When one Kr atom in glassy TiSi2O6 is calculated with rev-vdW-DF2 on r2SCAN+rVV10 geometries (remark: not checked against measurements; a learned potential made the glass; in some cells counted from a lower form of the glass), the activation energy for diffusion, from the most stable site to the top of the easiest path through the glass (median of 5 cells) is 2.21 eV.